We ran rev-vdW-DF2 on the reaction MoH2Cp2* → MoH2(cyclo[CCHCHCHCH])(Cp)* + H* on Si-terminated tetragonal MoSi2(112) precovered with 7.3 H per nm² (lateral cell area: 1.65 nm²) (remark: this method missed its lab check on clean surfaces' barriers; the surface itself rearranges) and found that its energy barrier for the surface reaction from the adsorbed initial state is 1.10 eV. When the band of the umbrella of CH3 bonded to Al (one mode per cell) at the reacting site after the step AlMe2(OiPr) → AlMe(OiPr)* + Me* on bare Mo(110) (1.1 nm² cell) is calculated with DFT-PBEsol (remark: such values missed their lab check in r2SCAN+rVV10; the product may have lower forms), the harm. freq. is 1131 cm^-1. We ran DFT-PBEsol on the band of the rock of CH3 bonded to Si (the highest in wavenumber of 3 such; 3 modes per cell) at the reacting site after the step SiMe3Cl → SiMe3* + Cl* on clean (-111) facet of m-HfO2 (A_cell = 1.3 nm²) (remark: not checked against measurements; the product may have lower forms; rough, from few k-points) and found that its integrated IR absorption intensity per cell, summed over both in-plane polarisations is 380 km/mol. When a H–Li defect pair (H_i–Li_Ga) in β-Ga2O3 (space group C2/m) (charge +1, spin 1, on the Ga site with 4 O at a mean 1.84 Å, about Cs symmetry, nucleus: H with 1 O at 0.97 Å, part of the defect, 3.39 Å from the atom with the most spin) is calculated with PBEsol on HSE06 geometries, the A_iso(¹H) is -0.33 MHz, the ¹H anisotropic hyperfine constant b (A∥ = a + 2b) is 0.91 MHz and the Voronoi spin population of the atom is 0.000 electrons. We ran rev-vdW-DF2 on the reaction Rh(acac)(CO)2* → Rh(CH3C(O)CHC(CH2)O)(CO)2* + H* on Rh(111) precovered with 15.9 Zn per nm² (1.57 nm² cell, acac: acetylacetonate) (remark: this method missed its lab check on clean surfaces' barriers; it binds differently on the clean surface) and found that its change in transition-state energy from the clean surface, with both energies relative to the gas is 3.44 eV. We ran HSE06 on r2SCAN+rVV10 geometries on 2H-MoTe2 (P63/mmc) with As on 6.25% of the Te sites (1.6×10²¹ cm⁻³) (bulk layered crystal, periodic array of neutral dopants, at the undoped r2SCAN+rVV10 lattice, no spin-orbit coupling) (remark: not checked against measurements) and found that its calculated undoped host band gap is 1.181 eV. When polar orthorhombic (Pca21) Hf0.5Zr0.5O2 with La on 6.25% of the cation sites and Ta on 6.25% of the cation sites ((001) film at -2% biaxial strain, one quasi-random Hf14Zr14La2Ta2O64 cell, lowest unconstrained path found for polarization reversal in 32 formula units) is calculated with DFT-PBEsol (remark: not checked against measurements), the polarization reversal barrier is 25.7 meV per formula unit. We ran ωB97X-D3(BJ) on gaseous La(NH2)(OEt)2⁻ (doublet, anion of: amidodiethoxolanthanum) and found that its ZPE is 4.378 eV. We ran binary-encounter-Bethe (BEB) theory on G0W0 levels//ωB97X-D3(BJ) on gaseous WF3Cl2 (name: dichlorotrifluorotungsten) (remark: not checked against measurements) and found that its total electron impact ionisation cross-section at 10 eV is 0.0446 Å², its total electron impact ionisation cross-section at 12 eV is 0.168 Å², its total electron impact ionisation cross-section at 15 eV is 1.13 Å², its total electron impact ionisation cross-section at 20 eV is 3.88 Å², its total electron impact ionisation cross-section at 30 eV is 8.36 Å² and its total electron impact ionisation cross-section at 50 eV is 12.5 Å². We ran rev-vdW-DF2 on Cl elimination from adsorbed Si2Cl6 to adsorbed SiCl2SiCl3 on Si-terminated CoSi2(111) already carrying 8.1 Cl/nm² (lateral cell area: 1.12 nm²) (remark: the saddle has no imaginary mode on a rigid slab; the surface itself rearranges; the layer rearranges into a higher form than its reference, and a lower one may exist; the saddle is mainly another motion than the bond's breaking) and found that its length of the breaking Si-Cl bond in the transition state is 3.18 Å, its net atomic Bader charges summed over the adsorbate in the transition state is -0.65 e and its E_ZPE(TS) − E_ZPE(IS) is -0.02 eV. We ran r2SCAN+rVV10//rev-vdW-DF2 on the reaction NiCp(NO)* → Ni(Cp)* + NO* on Ni-terminated δ-Ni2Si(100) (axes b < a < c) precovered with 5.7 CH3 per nm² (1.05 nm² cell) (remark: the same calculation in rev-vdW-DF2 missed its lab check on clean surfaces' barriers; the layer rearranges into a higher form than its reference, and a lower one may exist; DFT didn't follow the whole path; it binds differently on the clean surface) and found that its change in transition-state energy from the clean surface, with both energies relative to the gas is 1.65 eV. We ran B3LYP-D4/C-PCM on the second transition state in the aqueous cleavage of the Si-C bond of Si(OH)2-CH2 in the ring Si(OH)2CH2(SiH2CH2)2 (a cluster model of SiC or SiCO) by HF2⁻ (3 further explicit waters, etchant at 1 mol/L, associative path; at this point: Si-C breaks and 3 H transfers) and found that its Si–C distance to the leaving group is 2.811 Å and its imaginary frequency (absolute value) is 290 cm^-1. When the HF-assisted H2O2 oxidation of the Si-Si bond of the Si model cluster Si(SiH3)2F-SiH3 in aqueous solution (stepwise oxidation mechanism, with 3 additional explicit waters, etchant as a preformed complex at 1 M) is calculated with r2SCAN-D4/SMD//B3LYP-D4 (remark: this method missed its lab check; the change with temperature is unreliable), the log10 k (Eyring, per bond, k in s⁻¹, 80 °C, 1 M preassociated etchant) is 3.3. When Pt migration by the interstitial mechanism in 3C-SiC (space group F-43m) (path: the lowest for long-range travel, charge +2) is calculated with DFT-HSE06 (remark: a rival form or path lies close; not checked against measurements), the volume of migration, defined as +∂E_m/∂p is -4.7 Å³, the strain derivative of the migration barrier for biaxial strain in the (001) plane (tensile positive), minimum over orientations is -119 meV/%, the strain derivative of the migration barrier for biaxial strain in the (001) plane (tensile positive), maximum over orientations is 351 meV/%, the lowest (signed) strain coefficient of the migration energy among orientations, under uniaxial tension along [110] is -132 meV/% and the maximum strain derivative of the migration barrier over orientations, uniaxial stress along [110] (tensile strain positive) is 318 meV/%. We ran r2SCAN+rVV10 on a single bismuth adatom at an A-type step, with its square microfacet, on Re(0001) and found that its nearest-neighbour distance to Re at the foot of the step is 2.90 Å, its Bader net atomic charge at the bottom of the step is 0.03 e and its Hirshfeld local magnetic moment magnitude at the bottom of the step is 0.00 μB. We ran r2SCAN+rVV10 on a bilayer of HfSSe (Se-Hf-S from the bottom) on GaSe midway between AbbA BcA and AbbA CaB stacking (sites lettered from the bottom, anions in capitals, strained to a common lattice) (remark: not checked against measurements) and found that its total-energy difference E_tot − E_tot(AbbA BcA) is 18.31 meV per unit cell, its interlayer distance between facing atomic planes is 3.354 Å and its electrostatic potential difference (vacuum above minus vacuum below) is 28.9 mV.